Calculated properties

Calculations on oxygen vacancy (V_O) in low-density amorphous InGaZnO₄ (ρ = 4.75 g/cm³) (168-atom model no. 8, E_F = E_CBM, chemical potential from ½O₂) with r2SCAN meta-GGA (remark: a learned potential made the glass; not checked against measurements) yield a formation energy of the energetically most favourable site, charge 0 of 2.70 eV.